Calculated properties

Calculations on an ordered monolayer of the carboxylic acid C12H24O2 (R-COOH → RCOO* + ½ H2, R = undecyl) on clean cobalt (0001) surface (4.76 molecules per nm², 1 per cell) with optB88-vdW on rev-vdW-DF2 geometries (remark: not checked against measurements; noisy by about 0.05 eV) yield a work function of the uncoated surface of 5.24 eV.

Calculations on an ordered monolayer of the thiol C4H10S (R-SH → RS* + ½ H2, R = butyl) on clean gold (111) surface (5.49 molecules per nm², 2 per cell) with optB88-vdW on rev-vdW-DF2 geometries (remark: not checked against measurements; noisy by about 0.05 eV; without the herringbone reconstruction) yield a work function of the uncoated surface of 5.49 eV.

With rev-vdW-DF2, we obtain for an ordered monolayer of the carboxylic acid C9H18O2 (R-COOH → RCOO* + ½ H2, R = octyl) on clean molybdenum (110) surface (4.09 molecules per nm², 2 per cell) (remark: not checked against measurements) a work function of the uncoated surface of 4.84 eV.

Calculations on an ordered monolayer of the carboxylic acid C12H24O2 (R-COOH → RCOO* + ½ H2, R = undecyl) on clean tungsten (110) surface (3.54 molecules per nm², 1 per cell) with BEEF-vdW on rev-vdW-DF2 geometries (remark: not checked against measurements) yield a work function of the uncoated surface of 5.06 eV.

Calculations on an ordered monolayer of the thiol C18H38S (R-SH → RS* + ½ H2, R = octadecyl) on clean copper (111) surface (5.21 molecules per nm², 2 per cell) with rev-vdW-DF2 (remark: not checked against measurements) yield a work function of the uncoated surface of 5.07 eV.

Calculations on an ordered monolayer of the thiol C6H6S (R-SH → RS* + ½ H2, R = phenyl) on bare Pt(111) (5 molecules per nm², 2 per cell) with optB88-vdW on rev-vdW-DF2 geometries (remark: not checked against measurements; noisy by about 0.05 eV) yield a work function of the uncoated surface of 5.98 eV.

Calculations on an ordered monolayer of the phosphonic acid C4H11O3P (R-PO(OH)2 → RPO3H* + ½ H2, R = butyl) on clean tantalum (110) surface (5.21 molecules per nm², 2 per cell) with BEEF-vdW on rev-vdW-DF2 geometries (remark: not checked against measurements) yield a work function of the uncoated surface of 5.01 eV.

With optB88-vdW on rev-vdW-DF2 geometries, we obtain for an ordered monolayer of the thiol C6H6S (R-SH → RS* + ½ H2, R = phenyl) on clean (100) facet of TiN (3.74 molecules per nm², 1 per cell) (remark: not checked against measurements; noisy by about 0.05 eV) a work function of the uncoated surface of 3.20 eV.

Calculations on an ordered monolayer of the alkyne C8H6 (R-C≡CH → RCC* + ½ H2, R = phenyl) on clean ruthenium (0001) surface (3.97 molecules per nm², 2 per cell) with optB88-vdW on rev-vdW-DF2 geometries (remark: not checked against measurements; noisy by about 0.05 eV) yield a work function of the uncoated surface of 5.32 eV.

Calculations on an ordered monolayer of the thiol C18H38S (R-SH → RS* + ½ H2, R = octadecyl) on bare Rh(111) (5.36 molecules per nm², 1 per cell) with optB88-vdW on rev-vdW-DF2 geometries (remark: not checked against measurements; noisy by about 0.05 eV) yield a work function of the uncoated surface of 5.47 eV.